{"compound": "Cl-terminated Si0.5Ge0.5(100)-(2×1) with one Cl per dimer atom", "system": "etch step (*Ge)SiCl3 → *GeCl + SiCl2(g) (SiCl2 leaving; once the site has reacted with 2 Cl2), at the Si that starts bonded to Cl at 2.07, Cl at 2.07, Cl at 2.08, Cl at 2.69 and Ge at 2.55 Å, whose 2.07 Å bond breaks, whose 2.55 Å bond breaks, 1.22 nm² cell", "method": "r²SCAN+rVV10", "remark": "this method missed its lab check on desorption; includes the strain of a crowded layer; may include the relief of strain in an etched pit; one random arrangement of the alloy; other bonds change too", "ΔE_rxn (to separated products) [eV]": 1.26, "desorption energy E_des of the volatile product [eV]": 0.31}
{"compound": "hydroxylated monoclinic-phase HfO2 (-111), OH site density 2.3 per nm² terminal plus 2.3 per nm² bridging", "system": "reaction O-H* + Hf(NMe2)4 → O-Hf(NMe2)3* + HNMe2 (first ligand exchange), 1.31 nm² cell", "method": "RPBE//r²SCAN+rVV10", "remark": "r2SCAN+rVV10 missed its lab check on barriers; includes a rearrangement after desorption", "maximum uphill energy along the full pathway through desorption, from any state to any later one [eV]": 0.97}
{"compound": "near-interfacial (V_O + F) defect in the a-Al2O3/bixbyite In2O3(001) heterostructure", "system": "2.4 Å into the bixbyite In2O3 from interface 1", "method": "HISS", "remark": "one site in one model; not checked against measurements", "passivation reaction energy with respect to F2 molecules, with the Fermi level at midgap of bixbyite In2O3 (negative = exothermic) [eV]": -3.71, "passivation reaction energy (negative if exothermic) from HF, releasing 1/2 H2 (Fermi level at mid-gap of bixbyite In2O3) [eV]": -0.67}
{"compound": "SiH2F⁻ formation by electron attachment to gas-phase SiH2FCl with loss of a neutral chlorine atom", "method": "CCSD(T)//ωB97X-D3(BJ)", "remark": "not checked against measurements", "thermochemical threshold at 0 K [eV]": 3.43}
{"compound": "low-density a-InGaZnO4 (ρ = 5.24 g/cm³)", "system": "Zn atom (bonded to 3 O; 3.66 Å from the defect) at interstitial H (charge -1; as H on metal; nearest metals In at 1.7 Å, Ga at 3.1 Å, Ga at 3.5 Å, Zn at 3.7 Å and Ga at 3.7 Å)", "method": "r2SCAN meta-GGA", "remark": "such values missed their lab check; a learned potential made the glass; usually not the lowest form at this charge", "⁶⁷Zn NQCC (C_Q) [MHz]": 48.1, "EFG asymmetry parameter η": 0.42}
{"compound": "gas-phase dissociative ionization e⁻ + InF3(PMe3) → InF3 + PMe3⁺ + 2 e⁻", "method": "ωB97M-V//ωB97X-D3(BJ)", "remark": "not checked against measurements", "thermochemical threshold at 0 K [eV]": 9.40}
{"compound": "rutile-type TiO2 with 2 substitutional Al on the Ti sublattice and 1 vacancy on the O sublattice per 16-formula-unit cell", "system": "lowest arrangement found, (110) film at -1% biaxial strain, space group Fmm2, the ideal rutile cell's axes a ≤ b, single domain at 0 K and fixed strain", "method": "DFT (PBEsol)", "remark": "the same calculation in r2SCAN+rVV10 missed its lab check; the rutile cell can't hold a distortion that may lower it; functionals disagree on how polar it is; for one orientation of the dopants; the cell is polar, so this may be a frozen ferroelectric's response; undoped rutile TiO2 comes out much too soft", "mean static dielectric constant ε0": 165, "out-of-plane static dielectric constant": 80.6, "static dielectric constant along a": 64.5, "static relative permittivity along the b axis": 64.5, "c-axis static κ": 365}
{"compound": "Ir(111) with a quarter monolayer of O adsorbed at fcc hollows in a (2×2) pattern", "system": "O atom (in C4H10AlO; bonded to C and Al, and to Ir of the surface) of reacted AlMe2(OiPr) (split into C4H10AlO (on Ir and O) and CH3 (on O)), coverage 0.98 per nm²", "method": "RPBE ΔSCF on r²SCAN+rVV10 geometries", "remark": "its lab check passed, but had no case like this; other products may be lower", "binding energy of the O 1s photoemission line (zero at the Fermi level, calibrated using one measured line) [eV]": 530.87}
{"compound": "HfCp(NMe2)3 adsorbed on Ge(100)-(2×1), with one Cl on each dimer atom", "system": "coverage 0.78 per nm², intact", "method": "r²SCAN+rVV10", "remark": "the gap nearly closes, so it's sensitive to the cell and method; at best metastable, as a reacted form is lower in r2SCAN+rVV10", "net atoms-in-molecules (Bader) charge on the adsorbate [e]": 0.14, "adsorption-induced vacuum level shift [eV]": -0.55}
{"compound": "amorphous Ga2O3", "system": "O atom (bonded to 4 Ga; 3.37 Å from the defect) at interstitial H (charge +1; as a hydroxyl; nearest metals Ga at 2.4 Å, Ga at 2.5 Å, Ga at 3.0 Å, Ga at 3.3 Å and Ga at 3.4 Å)", "method": "LAK on r²SCAN geometries", "remark": "such values missed their lab check; a learned potential made the glass", "¹⁷O quadrupole coupling constant (C_Q) [MHz]": 2.36}
{"compound": "indium zinc oxide (amorphous, 2 In per 1 Zn)", "system": "In atom (bonded to 6 O at 2.07 to 2.38 Å), defect-free, quenched sample 2", "method": "HSE06 on r²SCAN geometries", "remark": "such values missed their lab check, which had only other elements; a learned potential made the glass", "¹¹⁵In nuclear quadrupole coupling constant (C_Q) [MHz]": 149}
{"compound": "gaseous GaH(OiPr)", "system": "name: hydrido(isopropoxo)gallium", "method": "ωB97M-V//ωB97X-D3(BJ)", "Ga 4p contribution to the orbital occupied by the extra electron at the optimized anion geometry [%]": 44, "Ga 4s contribution to the orbital occupied by the extra electron at the optimized anion geometry [%]": 28, "H 1s contribution to the orbital occupied by the extra electron at the optimized anion geometry [%]": 21, "RMS orbital radius of the additional electron in the relaxed negative ion [Å]": 2.0}